DFT results

At the DFT-r2SCAN level, the (111) face of TbFeSi2 (terbium iron silicide) (P21/m) shows a surface energy of 1.35 J m-2.
According to r2SCAN (on a learned potential's structures, which DFT didn't relax again where its forces were small, with any size correction from that potential's own relaxations), Ca5MnO6 (calcium manganese oxide) (C2/m) (ion: O, by: vacancy, directions: 1) has a V_O hopping barrier E_mig for the easiest percolating pathway of 1.06 eV.
According to DFT-r2SCAN, intermetallic Mg3In (R-3m) has an elastic shear modulus of 20 GPa and a Young's modulus E of 53 GPa.
At the DFT-r2SCAN level, the (201) face of Zr2Ti2C3 (zirconium titanium carbide) (C2/m) shows a work function Φ of 3.41 eV.
According to DFT-r2SCAN, the (112) face of intermetallic YNiGa4 (Cmcm) (no spin) has a work function Φ of 4.21 eV.
According to r2SCAN+rVV10, the (210) face of Cd2TeS (Pna21) has a surface energy of 0.42 J m-2.
According to DFT-HSE06, (H3O)MgZr2(HSO4)(SO4)5·3H2O (P1) has a computed band gap E_g of 5.76 eV.
According to r2SCAN+rVV10, against HSE06's band edges, the Hg_i defect in wurtzite indium monophosphide (P63mc) has a donor energy level below the bottom of the conduction band of 0.91 eV and an ionisation energy of the defect's deepest level with respect to the closer band edge of 0.57 eV.
At the DFT-r2SCAN level, Lu2ZrO5 (lutetium zirconium oxide) (C2/c) (element: O) shows a formation energy of a surface O vacancy of 6.29 eV.
At the r2SCAN+rVV10 level, Cs8Cu16V7MoSe32 (P1) shows a heat of formation of -0.82 eV atom⁻¹.
According to r2SCAN+rVV10, pyrochlore bismuth tin oxide (Fd-3m) has a mean atomic volume of 13.5 Å3/atom.
At the DFT-r2SCAN level, the (10-10) surface of Ba2MgSn6 (P-3m1) shows a ΔE_ads of undissociated NH3 at the r²SCAN level of -0.67 eV.